Calculated properties

crystal & system & method & remark & reaction enthalpy at 298 K [kJ/mol] \\
\hline
gas-phase reaction Zn(iPr)2 + HF → Zn(iPr)F + C3H8 & - & CCSD(T)//PBE0-D3(BJ) & not checked against measurements & -112.9 \\
the gas-phase reaction Al(C2H5)2(CH3O) → AlH(C2H5)2 + HCHO & - & optB88-vdW//PBE0-D3(BJ) & not checked against measurements & 216.2 \\
gas-phase reaction Al(CH3CH(CH2)CH3)I2 → AlHI2 + CH3C(CH2)CH3 & - & r2SCAN-D4//PBE0-D3(BJ) & the same calculation in ωB97M-V missed its lab check & 115.9 \\
the gas-phase reaction Hf(CH3O)3Cp + cyclo[OSiH2OSiH2] → Hf(OSiH2OSiH2(cyclo[CHCHCHCHCH]))(CH3O)3 & second reactant: a molecular model of a siloxane ring of two Si; surface modeled: silica & PBE0-D3(BJ)//ωB97X-D3(BJ) & not checked against measurements & -80.3 \\